amorphous HfO2 with 6.7 OH/nm², reaction Si3H8 → SiH2(SiH3)* + SiH3*, 1.19 nm² cell by ωB97M-V//r²SCAN+rVV10 (remark: r2SCAN+rVV10 missed its lab check on barriers; a higher saddle may lie on the way; a lower path may exist; one patch of a glass that a learned potential made; other bonds change too) -> ΔE‡ (from the adsorbed state) 1.23 eV, TS energy relative to separated reactants 0.35 eV